formula & system & functional & remark & energy of the transition state relative to the neutral dangling bond alone, H2 in the gas and a hole at the valence edge of Si [eV] & energy of the final state relative to the neutral dangling bond alone, H2 in the gas and a hole at the valence edge of Si [eV] \\
\hline
silicon dangling bond back-bonded to three silicon atoms near the interface of HfSiO4 with Si(001) & 0.6 Å into the Si from interface 1, the upper (001) face of Si against HfSiO4, total charge +1, reaction: Si-H + H in a bond of the channel → bare Si + H2 & r2SCAN & one path at one site in one model; the H2 is bound to the site; the same calculation in HSE06 missed its lab check & 0.60 & 0.15 \\